Computed values

formula; symmetry; observed; functional; E_f [eV atom⁻¹]
orthorhombic silver sulphate; -; formation enthalpy = -715 kJ/mol (orthorhombic, 298 K); LDA; -1.1
δ-titanium mononitride; -; formation enthalpy = -336 kJ/mol (NaCl type, 298 K); LDA; -2.1
Sc₅Ge₃; P6₃/mcm; -; r2SCAN; -0.9
zircon-type scandium orthophosphate; -; -; BLYP; -2.9